CrMoV2 [No. 216] (+3% biaxial strain in the (001) plane) was studied in r²SCAN, where its density equals 7.542 g/cm³, its mean distance to the nearest neighbour equals 2.616 Å, its shortest distance from Cr to its first shell of neighbours equals 2.616 Å, its longest distance from Cr to its first shell of neighbours equals 2.616 Å and its strain normal to the (001) plane equals -2.281 %.
In2Pt3W [No. 123] was studied in r²SCAN, where its density equals 16.46 g/cm³, its mean distance to the nearest neighbour equals 2.823 Å, its lattice constant a equals 2.912 Å, its lattice constant c equals 11.88 Å and its mean distance from the Pt site to its 12 nearest neighbours equals 2.876 Å.
Within r²SCAN, YGa4AlP6 [P3m1] is found to have a density of 3.669 g/cm³, a mean distance to the nearest neighbour of 2.398 Å, a lattice constant a of 3.910 Å, a lattice constant c of 19.84 Å and a mean distance from the P site to its first shell of neighbours of 2.414 Å.
Within r²SCAN, SnZr5 [No. 65] is found to have a density of 6.997 g/cm³, a mean distance to the nearest neighbour of 3.094 Å, a lattice constant a of 4.395 Å, a lattice constant b of 14.25 Å, a lattice constant c of 4.357 Å and a mean distance from the Sn site to its 12 nearest neighbours of 3.190 Å.
BaAu2P4 [I4/mmm] was studied in r²SCAN, where its density equals 7.152 g/cm³, its mean distance to the nearest neighbour equals 2.501 Å, its lattice constant a equals 6.487 Å, its lattice constant c equals 7.229 Å and its mean distance from the Au site to its 4 nearest neighbours equals 2.455 Å.
Sn4Pt3Pd [No. 6] was studied in r²SCAN, where its density equals 12.36 g/cm³, its mean distance to the nearest neighbour equals 2.666 Å, its lattice constant a equals 6.123 Å, its lattice constant b equals 3.970 Å, its lattice constant c equals 6.446 Å and its β of the conventional cell equals 90.01 °.
TiWSi [No. 59] was studied in r²SCAN, where its density equals 9.324 g/cm³, its mean distance to the nearest neighbour equals 2.568 Å, its lattice constant a equals 3.256 Å, its lattice constant b equals 4.108 Å, its lattice constant c equals 6.918 Å and its mean distance from the Ti site to its 7 nearest neighbours equals 2.714 Å.
SnCuNa2Cl6 [No. 146] was studied in r²SCAN, where its density equals 3.067 g/cm³, its mean distance to the nearest neighbour equals 2.560 Å, its lattice constant a equals 6.771 Å, its lattice constant c equals 18.04 Å and its mean distance from the Cu site to its 6 nearest neighbours equals 2.484 Å.
Within r2SCAN+D3(BJ), Tl2SrO2 [No. 166] is found to have a density of 8.489 g/cm³, a mean distance to the nearest neighbour of 2.547 Å, a lattice constant a of 3.609 Å, a lattice constant c of 27.48 Å and a mean distance from the Sr site to its 6 nearest neighbours of 2.524 Å.
Within r²SCAN, InTiSc2O [No. 123] is found to have a density of 5.337 g/cm³, a mean distance to the nearest neighbour of 2.332 Å, a lattice constant a of 4.517 Å, a lattice constant c of 4.096 Å and a mean distance from the In site to its 12 nearest neighbours of 3.097 Å.
BaNaAs [No. 194] was studied in HSE, where its density equals 4.221 g/cm³, its mean distance to the nearest neighbour equals 3.292 Å, its lattice constant a equals 5.566 Å, its lattice constant c equals 6.899 Å and its mean distance from the Na site to its 14 nearest neighbours equals 3.619 Å.
Within GGA-PBEsol, TaNi2Pb [Fm-3m] is found to have a density of 14.09 g/cm³, a mean distance to the nearest neighbour of 2.685 Å, a lattice constant a of 6.200 Å and a mean distance from the Pb site to its 8 nearest neighbours of 2.685 Å.
Within r²SCAN, Ti4O2PSe [No. 187] is found to have a density of 5.393 g/cm³, a mean distance to the nearest neighbour of 2.250 Å, a lattice constant a of 3.279 Å, a lattice constant c of 11.02 Å and a mean distance from the O site to its 6 nearest neighbours of 2.151 Å.
Nb2Cs2TeSSe4 [No. 1] was studied in GGA-PBEsol, where its density equals 4.734 g/cm³, its mean distance to the nearest neighbour equals 2.668 Å, its lattice constant a equals 6.252 Å, its lattice constant b equals 7.457 Å, its lattice constant c equals 8.089 Å and its mean distance from the Nb site to its 5 nearest neighbours equals 2.537 Å.
Ag5Ni [No. 65] was studied in r²SCAN, where its density equals 10.28 g/cm³, its mean distance to the nearest neighbour equals 2.776 Å, its lattice constant a equals 4.054 Å, its lattice constant b equals 11.94 Å, its lattice constant c equals 3.992 Å and its mean distance from the Ni site to its 12 nearest neighbours equals 2.807 Å.
GeP [No. 12] was studied in r2SCAN+D3(BJ), where its density equals 3.973 g/cm³, its mean distance to the nearest neighbour equals 2.336 Å and its mean distance from Ge to its 4 nearest neighbours equals 2.363 Å. Experimentally, GeP (tetragonal high-pressure phase (distorted NaCl), quenched, I4mm) has a density of 4.9 g/cm³ (X-ray density).